Compound & Symmetry & System & Theory & Calculated band gap [eV] \\
\hline
GeS5Sr4 & I4/mmm & - & hybrid DFT (HSE06) & 1.84 \\
AsIn7N2P4 & R3m & -0.75% uniaxial strain along [11-20] & hybrid DFT (HSE06) & 0.21 \\
Cu2MgSe2SiTe2 & C2 & - & hybrid DFT (HSE06) & 1.80 \\
Cd2MgS3 & P-3m1 & +4.5% biaxial strain in the (0001) plane, other dimensions held & hybrid DFT (HSE06) & 1.77 \\